Calculated properties

fluorinated m-HfO2(-111) with 18.3 F/nm², reaction Hf* + F* + Sn(acac)2(g) → Hf(acac)* + SnF(acac)(g) at a top Hf atom (originally bonded to 6 F; already out on the surface, 6.3 Å from its lattice site), in a rebuilt form of the surface, 1.31 nm² cell
functional: r2SCAN+rVV10
remark: not checked against measurements; the surface has many rebuilt forms, and lower ones may exist; the surface is metastable, as it has a lower form
ΔE_uptake of the ligand: -1.29 eV

six-coordinate site of α-AlF3(01-12), reaction Al(tfac)2* + F* + Htfac(g) → Al(tfac)3* + HF(g) (tfac = trifluoroacetylacetonate) at a top Al atom (originally bonded to 6 F), 1.92 nm² cell
functional: RPBE//r2SCAN+rVV10
remark: not checked against measurements; a state may be metastable
ΔE_uptake of the ligand: 1.63 eV

5-coordinated surface site of GaF3 (01-12), reaction Ga* + CO(g) → Ga(CO)* at a top Ga atom (originally bonded to 5 F), 2.01 nm² cell
functional: rev-vdW-DF2//r2SCAN+rVV10
remark: not checked against measurements
ΔE_uptake of the ligand: -0.82 eV